Computed values

- monoclinic Lu2ScAlO6 (lutetium scandium aluminum oxide) in C2/m, No. 12, -3% uniaxial strain along [010]: r2SCAN+D3(BJ)-ATM average electron effective mass 0.66 mₑ
- trigonal AlSiO3 in P-31m, No. 162, +0.5% biaxial strain in the (0001) plane: vdW-DF2 average electron effective mass 0.47 mₑ
- monoclinic C6F6 in P2_1/c, No. 14: r2SCAN+D3(BJ) average electron effective mass 0.68 mₑ
- kyanite (Al2SiO5), -2.4% uniaxial strain along [100]: PBEsol average electron effective mass 0.41 mₑ
- triclinic C18H4Cl4N4S4 in P-1, No. 2, at 2 GPa: TASK (remark: doubtful) average electron effective mass 1.36 mₑ
- Ca4MgTe5 in R-3m, at 3 GPa: r²SCAN average electron effective mass 0.37 mₑ
- orthorhombic MgZn3STe3 in Amm2, No. 38: PBEsol average electron effective mass 0.10 mₑ
- monoclinic C5H8Te3 in C2/c, No. 15: optB88-vdW average electron effective mass 0.94 mₑ
- orthorhombic CO2 in Pnma, No. 62: mBJ (remark: doubtful) average electron effective mass 4.21 mₑ
- tetragonal MgHgGe2P4 in I-4, No. 82, -1.2% uniaxial strain along [001]: WC average electron effective mass 0.11 mₑ
- tetragonal BeCd3S4 (beryllium cadmium sulfide) in I-42m, No. 121, +2% uniaxial strain along [110]: r²SCAN average electron effective mass 0.20 mₑ
- monoclinic Cd3SbCl3 in Pm, No. 6: r²SCAN average electron effective mass 0.23 mₑ
- monoclinic FrK2AgAu2As2 in C2/m, No. 12: PBEsol average electron effective mass 0.18 mₑ
- PbMg4Se2Te3 in I-4m2: PBEsol average electron effective mass 0.73 mₑ
- monoclinic CaPb3Ge2O8 in C2, No. 5, +0.5% uniaxial strain along [010]: PBEsol average electron effective mass 1.27 mₑ
- trigonal ZrHfSnS6 (zirconium hafnium tin sulfide) in P3m1, No. 156: LDA average electron effective mass 0.48 mₑ
- trigonal In3Y4BN8 in P3m1, No. 156, at 5 GPa: HSE06 average electron effective mass 0.17 mₑ
- rhombohedral KAgC2N2 in R-3m, No. 166, -1% uniaxial strain along [1-100]: AM05 (remark: doubtful) average electron effective mass 0.85 mₑ
- rhombohedral NaSc2BiO6 (sodium scandium bismuth oxide) in R3, No. 146: LDA average electron effective mass 0.67 mₑ
- trigonal AlAsSiS in P3m1, No. 156, +1% biaxial strain in the (0001) plane, other dimensions held: rMGGAC average electron effective mass 0.63 mₑ
- monoclinic Sr4SbNBr2 in P2_1/m, No. 11: PBEsol average electron effective mass 0.26 mₑ
- orthorhombic YAlGeO5 in Pbam, No. 55, +1.5% biaxial strain in the (010) plane: PBEsol average electron effective mass 0.43 mₑ
- monoclinic BaTiS4 (barium titanium sulfide) in C2/c, No. 15, +2% biaxial strain in the (100) plane: WC average electron effective mass 2.82 mₑ
- triclinic C6H4F8N2O6 in P-1, No. 2, -1.5% uniaxial strain along [100]: r2SCAN+rVV10 (remark: doubtful) average electron effective mass 7.64 mₑ
- hexagonal ordered NaSe0.5S0.5 in P6_3mc, No. 186, -0.8% biaxial strain in the (10-10) plane: LDA average electron effective mass 0.33 mₑ
- In2PAs in Pm: r²SCAN average electron effective mass 0.04 mₑ
- monoclinic Ag2ZnSiO4 in Pc, No. 7, +1.6% biaxial strain in the (001) plane: r²SCAN average electron effective mass 0.34 mₑ
- monoclinic Ca2CdO3 (calcium cadmium oxide) in C2/m, No. 12: r²SCAN average electron effective mass 0.35 mₑ
- C4H10N2O4 in P212121, -1.5% biaxial strain in the (001) plane: HSE06+D3 average electron effective mass 3.05 mₑ
- WMo2Se6 in P-6m2: GFN1-xTB (tight binding) (remark: doubtful: it relaxed to a cell whose proportions differ from the given one's by over 8%) average electron effective mass 1.12 mₑ
- monoclinic C34H16 in P2_1/c, No. 14, -0.75% biaxial strain in the (001) plane: HSE06+D3 average electron effective mass 1.25 mₑ
- C2H12B2N2 in P21/c: rVV10 (remark: doubtful) average electron effective mass 1.36 mₑ